{"compound": "an O vacancy near the interface of HfO2/SiO2 on Si0.5Ge0.5(001) strained to Si", "system": "0.1 Å into the amorphous SiO2 from interface 1, the upper (001) face of Si0.5Ge0.5 against SiO2, at a site bonded to 2 Si", "method": "HISS", "remark": "one site in one model; one charge is only metastable; not converged with the cell's size; the same calculation in HSE06 missed its lab check", "E(0/-2) − EV, with EV of Si0.5Ge0.5 [eV]": 2.18, "E(-1/-2) − EV, with EV of Si0.5Ge0.5 [eV]": 1.30}
{"compound": "vacant O site near the interface of SiO2 on the (001) surface of Si0.5Ge0.5 strained to Si", "system": "2.7 Å from interface 1 in a-SiO2, coordinated by 2 Si", "method": "r2SCAN", "remark": "one site in one model; one charge is only metastable; the same calculation in HSE06 missed its lab check", "E(+1/0) − EV, with EV of Si0.5Ge0.5 [eV]": -3.17}